Within r2SCAN meta-GGA, La3Rh2Zn4 in C2/m is found to have a resistivity times mean free path along worst axis of 21.9 ×10⁻¹⁶ Ω m².

Ti8GeSb2 in C2/m was studied in r2SCAN meta-GGA, where its resistivity times mean free path along worst axis equals 46.8 ×10⁻¹⁶ Ω m² and its spin polarisation of current equals -13 %.

Ba8PtP2 in C2/m was studied in r2SCAN meta-GGA, where its resistivity times mean free path along worst axis equals 173 ×10⁻¹⁶ Ω m² and its spin polarisation of current equals 82 %.

Within r2SCAN meta-GGA, Y2ZrIr2In3 in Amm2 is found to have a resistivity times mean free path along worst axis of 28.3 ×10⁻¹⁶ Ω m².

LaIrPt in P-6m2 was studied in r2SCAN meta-GGA, where its resistivity times mean free path along worst axis equals 97.6 ×10⁻¹⁶ Ω m².

Ti8Al4CN3 in P-3m1 was studied in r2SCAN meta-GGA, where its resistivity times mean free path along worst axis equals 30.3 ×10⁻¹⁶ Ω m².

Within r2SCAN meta-GGA, Ag2Sn3Se6 in C2/m is found to have a resistivity times mean free path along worst axis of 35.8 ×10⁻¹⁶ Ω m².

La6CN3F2 in C2/m was studied in r2SCAN meta-GGA, where its resistivity times mean free path along worst axis equals 20.5 ×10⁻¹⁶ Ω m².

Within r2SCAN meta-GGA, Hf4NbSn3 in I4/mcm is found to have a resistivity times mean free path along worst axis of 34.9 ×10⁻¹⁶ Ω m².

Within r2SCAN meta-GGA, Ti6CoIr5 in Cmmm is found to have a resistivity times mean free path along worst axis of 14.0 ×10⁻¹⁶ Ω m².

Within r2SCAN meta-GGA, Ba6In5 in Immm is found to have a resistivity times mean free path along worst axis of 104 ×10⁻¹⁶ Ω m² and a spin polarisation of current of -71 %.

Hf3Rh4As4 in Pm was studied in r2SCAN meta-GGA, where its resistivity times mean free path along worst axis equals 35.3 ×10⁻¹⁶ Ω m².

Within r2SCAN meta-GGA, Sc8PdCu2 in C2/m is found to have a resistivity times mean free path along worst axis of 67.4 ×10⁻¹⁶ Ω m².

Ni2IrSn in P4/mmm was studied in r2SCAN meta-GGA, where its resistivity times mean free path along worst axis equals 16.9 ×10⁻¹⁶ Ω m² and its spin polarisation of current equals 34 %.

Ba2AgAu2 in P4/mbm was studied in r2SCAN meta-GGA, where its resistivity times mean free path along worst axis equals 29.9 ×10⁻¹⁶ Ω m².

Ti5Rh4Cu in P4/mmm was studied in r2SCAN meta-GGA, where its resistivity times mean free path along worst axis equals 39.3 ×10⁻¹⁶ Ω m².